DFT results

KMgNiO<sub>6</sub>I (space group #149), (11-20)-oriented surface, d<sub>slab</sub> = 10.4 Å / PBEsol (remark: doubtful: two programs disagree under PBEsol) / magnetic moment: 0.00 μB per atom